short-circuited TiN(111)/wz-Al0.67Sc0.33N(0001)/TiN(111) heterostructure with each electrode terminated by its Ti plane, 8 cation planes thick, ordered alloy with zigzag chains of the rarer cation, rock-salt TiN strained to fit the film, abrupt single-domain model, polarized from bottom to top, with one added H atom in the layer of cation plane 5 from the bottom, one per 55 Å², neutral cell; RPBE on r2SCAN+rVV10 geometries (remark: not checked against measurements; the electrode is strained by up to 5.6%); formation energy of the added H (relative to H2 at 0 K, uncorrected): 1.41 eV
ferroelectric o-phase (Pca21) Hf0.5Zr0.5O2 (001) layer between two grounded Mo (110) contacts, 8 cation planes thick, ordered alloy, bcc Mo strained to fit the film, abrupt single-domain model, polarization counted from cubic fluorite, polarized from bottom to top, with one added H atom in the bottom electrode, one per 79 Å², neutral cell; PBEsol on r2SCAN+rVV10 geometries (remark: not checked against measurements); formation energy of the added H (relative to H2 at 0 K, uncorrected): -0.13 eV